DFT results

- C14H14N4O4 [P-1, triclinic], at a pressure of 2 GPa: r²SCAN+D3(BJ) (remark: doubtful) electron effective mass 2.53 m₀
- Ni1 O1 [R-3m, rhombohedral], uniaxial strain ∥ [1-100]: +1.5%: r²SCAN (remark: doubtful) electron effective mass 1.08 m₀
- NaLiZnS2 [P3m1], +0.75% biaxial strain in the (0001) plane: HSE electron effective mass 0.23 m₀
- As1 Cs1 H4 [C2, monoclinic]: HSE electron effective mass 0.44 m₀
- F1 P1 S3 [Pc, monoclinic]: r²SCAN electron effective mass 1.74 m₀
- C18H12N4 [P-1, triclinic], (001) in-plane biaxial strain of +3%: r²SCAN+rVV10 electron effective mass 1.73 m₀
- Mg1 O6 Pb1 Ta1 Y1 [F-43m, cubic]: optB86b-vdW electron effective mass 0.79 m₀
- LiFeBr2I2 [C2]: r²SCAN electron effective mass 4.90 m₀
- Li2BrI [P4/mmm]: r²SCAN electron effective mass 0.36 m₀
- Ba2 Bi1 Nb1 O6 [R3, rhombohedral]: HSE electron effective mass 1.76 m₀
- orthorhombic tridymite (SiO2) [C2221]: r²SCAN electron effective mass 0.55 m₀; vs lab value: SiO2 (amorphous): electron mass = 0.5 m_e (film, tunnelling effective mass, thermally grown thin oxide, Fowler-Nordheim tunnelling)
- zinc-blende CdS [F-43m]: HSE electron effective mass 0.17 m₀; vs lab value: CdS (P63mc): electron mass = 0.2 m_e (0 K)